amorphous InGaZnO4 (cooled at 270 K/ps), O atom (neighbours Ga at 1.86 Å (which has 4 O), In at 2.15 Å (6 O), In at 2.35 Å (6 O), In at 2.45 Å (6 O)), defect-free, quenched sample 1, 1 eV broadening, energy scale calibrated to ZnO's measured peak by r2SCAN with half a core hole (remark: such values missed their lab check; a learned potential made the glass) -> O K-edge absorption threshold (taken at a cross-section of 0.25 Mb) 531.80 eV, spectral centroid E$_c$ of the oxygen K-edge absorption in the range 528 to 548 eV 538.66 eV, O K-edge XANES peak energy (peak 1 of 5) 533.6 eV, O K-edge absorption peak energy (2nd of 5 peaks) 537.1 eV, O K-edge XANES peak position (peak 3 of 5) 539.0 eV, location of the 4th of 5 maxima in the O K-edge absorption cross-section 541.4 eV
In-Ga-Zn oxide (amorphous, 2:2:1 metal atomic ratio), O atom (neighbours Ga at 1.82 Å (which has 4 O), Zn at 2.04 Å (5 O), In at 2.20 Å (6 O)), sample 1, generated by quenching, no defect introduced, smeared by 1 eV, energy axis anchored to the peak position measured for ZnO by LAK with a full core hole on r2SCAN geometries (remark: such values missed their lab check; a learned potential made the glass) -> O K-edge absorption threshold (taken at a cross-section of 0.25 Mb) 532.06 eV, spectral centroid E$_c$ of the oxygen K-edge absorption in the range 528 to 548 eV 538.19 eV, O K-edge XANES peak energy (peak 1 of 3) 533.9 eV, O K-edge absorption peak energy (2nd of 3 peaks) 535.9 eV, O K-edge XANES peak position (peak 3 of 3) 544.0 eV
In-Ga-Zn oxide (amorphous, 3:1:2 metal atomic ratio), O atom (neighbours Ga at 1.87 Å (which has 4 O), Zn at 1.96 Å (4 O), Zn at 2.04 Å (4 O), In at 2.17 Å (5 O)), sample 1, generated by quenching, no defect introduced, smeared by 1 eV, energy axis anchored to the peak position measured for ZnO by r2SCAN with a full core hole (remark: such values missed their lab check; a learned potential made the glass) -> O K-edge absorption threshold (taken at a cross-section of 0.25 Mb) 532.37 eV, spectral centroid E$_c$ of the oxygen K-edge absorption in the range 528 to 548 eV 538.68 eV, O K-edge XANES peak energy (peak 1 of 2) 534.2 eV, O K-edge absorption peak energy (2nd of 2 peaks) 536.3 eV
In-Ga-Zn oxide (amorphous, 5:1:6 metal atomic ratio), O atom (neighbours Ga at 1.85 Å (which has 4 O), Zn at 2.03 Å (4 O), In at 2.12 Å (5 O); 3.22 Å from the defect) at an O vacancy (charge 0; the missing O was bonded to 3 In; nearest metals In at 1.3 Å, In at 2.2 Å, In at 3.0 Å, Zn at 3.3 Å and In at 3.3 Å), spectrum broadened by 1 eV, photon energies calibrated using the experimental ZnO peak by r2SCAN with a full core hole (remark: such values missed their lab check; a learned potential made the glass; includes a lasting rearrangement of the glass) -> O K-edge absorption threshold (taken at a cross-section of 0.25 Mb) 531.75 eV, spectral centroid E$_c$ of the oxygen K-edge absorption in the range 528 to 548 eV 538.15 eV, O K-edge XANES peak energy (peak 1 of 4) 533.7 eV, O K-edge absorption peak energy (2nd of 4 peaks) 537.4 eV, O K-edge XANES peak position (peak 3 of 4) 539.5 eV, location of the 4th of 4 maxima in the O K-edge absorption cross-section 544.2 eV
amorphous In-Ga-Zn oxide (In:Ga:Zn = 2:1:2), O atom (neighbours Zn at 1.96 Å (which has 4 O), Zn at 2.06 Å (5 O), In at 2.11 Å (4 O), In at 2.17 Å (6 O)), defect-free, quenched sample 1, 1 eV broadening, energy scale calibrated to ZnO's measured peak by r2SCAN with half a core hole (remark: such values missed their lab check; a learned potential made the glass) -> O K-edge absorption threshold (taken at a cross-section of 0.25 Mb) 531.95 eV, spectral centroid E$_c$ of the oxygen K-edge absorption in the range 528 to 548 eV 538.35 eV, O K-edge XANES peak energy (peak 1 of 3) 535.4 eV, O K-edge absorption peak energy (2nd of 3 peaks) 536.9 eV, O K-edge XANES peak position (peak 3 of 3) 539.8 eV
In-Ga-Zn oxide (amorphous, 4:1:1 metal atomic ratio), O atom (neighbours Zn at 1.93 Å (which has 4 O), Zn at 1.94 Å (4 O), In at 2.01 Å (5 O), Zn at 2.16 Å (5 O)), sample 1, generated by quenching, no defect introduced, smeared by 1 eV, energy axis anchored to the peak position measured for ZnO by r2SCAN with a full core hole (remark: such values missed their lab check; a learned potential made the glass) -> O K-edge absorption threshold (taken at a cross-section of 0.25 Mb) 531.68 eV, spectral centroid E$_c$ of the oxygen K-edge absorption in the range 528 to 548 eV 539.00 eV, O K-edge XANES peak energy (peak 1 of 3) 534.1 eV, O K-edge absorption peak energy (2nd of 3 peaks) 537.5 eV, O K-edge XANES peak position (peak 3 of 3) 539.8 eV
amorphous In-Ga oxide (In:Ga = 1:1), O atom (neighbours Ga at 1.88 Å (which has 5 O), Ga at 2.05 Å (5 O), In at 2.10 Å (5 O), In at 2.37 Å (6 O)), defect-free, quenched sample 3, 1 eV broadening, energy scale calibrated to ZnO's measured peak by LAK with a full core hole on r2SCAN geometries (remark: such values missed their lab check; a learned potential made the glass) -> O K-edge absorption threshold (taken at a cross-section of 0.25 Mb) 532.16 eV, spectral centroid E$_c$ of the oxygen K-edge absorption in the range 528 to 548 eV 538.93 eV, O K-edge XANES peak energy (peak 1 of 4) 534.8 eV, O K-edge absorption peak energy (2nd of 4 peaks) 536.6 eV, O K-edge XANES peak position (peak 3 of 4) 540.0 eV, location of the 4th of 4 maxima in the O K-edge absorption cross-section 546.7 eV
In-Ga-Zn oxide (amorphous, 1:3:2 metal atomic ratio), O atom (neighbours Ga at 1.85 Å (which has 4 O), Ga at 1.85 Å (4 O), Zn at 2.06 Å (4 O)), sample 4, generated by quenching, no defect introduced, smeared by 1 eV, energy axis anchored to the peak position measured for ZnO by r2SCAN with a full core hole (remark: such values missed their lab check; a learned potential made the glass) -> O K-edge absorption threshold (taken at a cross-section of 0.25 Mb) 532.21 eV, spectral centroid E$_c$ of the oxygen K-edge absorption in the range 528 to 548 eV 538.63 eV, O K-edge XANES peak energy (peak 1 of 3) 534.3 eV, O K-edge absorption peak energy (2nd of 3 peaks) 537.2 eV, O K-edge XANES peak position (peak 3 of 3) 544.1 eV
In-Zn-O in the amorphous phase (In:Zn at. ratio 1:1), O atom (neighbours Zn at 1.95 Å (which has 4 O), Zn at 2.04 Å (4 O), In at 2.21 Å (5 O), In at 2.23 Å (6 O)), sample 3, generated by quenching, no defect introduced, smeared by 1 eV, energy axis anchored to the peak position measured for ZnO by r2SCAN with a full core hole (remark: such values missed their lab check; a learned potential made the glass) -> O K-edge absorption threshold (taken at a cross-section of 0.25 Mb) 531.87 eV, spectral centroid E$_c$ of the oxygen K-edge absorption in the range 528 to 548 eV 538.39 eV, O K-edge XANES peak energy (peak 1 of 4) 533.7 eV, O K-edge absorption peak energy (2nd of 4 peaks) 536.2 eV, O K-edge XANES peak position (peak 3 of 4) 537.5 eV, location of the 4th of 4 maxima in the O K-edge absorption cross-section 546.5 eV
amorphous In-Ga-Zn oxide (In:Ga:Zn = 5:1:3), O atom (of a hydroxyl; neighbours Zn at 1.96 Å (which has 4 O), In at 2.20 Å (6 O), In at 2.63 Å (6 O); H at 0.997 Å; 1.0 Å from the defect) at interstitial H (charge +1; as a hydroxyl; nearest metals Zn at 2.4 Å, In at 2.5 Å, In at 2.8 Å, In at 3.0 Å and In at 3.1 Å), 1 eV broadening, energy scale calibrated to ZnO's measured peak by r2SCAN with half a core hole (remark: such values missed their lab check; a learned potential made the glass) -> O K-edge absorption threshold (taken at a cross-section of 0.25 Mb) 533.15 eV, spectral centroid E$_c$ of the oxygen K-edge absorption in the range 528 to 548 eV 539.95 eV, O K-edge NEXAFS peak energy (sole peak) 540.3 eV
In-Ga-Zn oxide (amorphous, 1:1:4 metal atomic ratio), O atom (neighbours Zn at 1.90 Å (which has 3 O), Ga at 1.93 Å (5 O), In at 2.16 Å (4 O); 2.15 Å from the defect) at an O vacancy (charge +2; the missing O was bonded to 1 In and 3 Zn; nearest metals In at 1.6 Å, Zn at 2.5 Å, Zn at 2.5 Å, Zn at 2.7 Å and Ga at 3.0 Å), spectrum broadened by 1 eV, photon energies calibrated using the experimental ZnO peak by r2SCAN with a full core hole (remark: such values missed their lab check; a learned potential made the glass) -> O K-edge absorption threshold (taken at a cross-section of 0.25 Mb) 531.35 eV, spectral centroid E$_c$ of the oxygen K-edge absorption in the range 528 to 548 eV 538.57 eV, O K-edge XANES peak energy (peak 1 of 5) 533.0 eV, O K-edge absorption peak energy (2nd of 5 peaks) 536.1 eV, O K-edge XANES peak position (peak 3 of 5) 538.3 eV, location of the 4th of 5 maxima in the O K-edge absorption cross-section 541.4 eV
non-crystalline In$_2$O$_3$, O atom (neighbours In at 2.07 Å (which has 5 O), In at 2.14 Å (5 O), In at 2.18 Å (5 O), In at 2.33 Å (6 O)), sample 4, generated by quenching, no defect introduced, smeared by 1 eV, energy axis anchored to the peak position measured for ZnO by r2SCAN with a full core hole (remark: such values missed their lab check; a learned potential made the glass) -> O K-edge absorption threshold (taken at a cross-section of 0.25 Mb) 531.73 eV, spectral centroid E$_c$ of the oxygen K-edge absorption in the range 528 to 548 eV 538.26 eV, O K-edge XANES peak energy (peak 1 of 2) 533.3 eV, O K-edge absorption peak energy (2nd of 2 peaks) 537.9 eV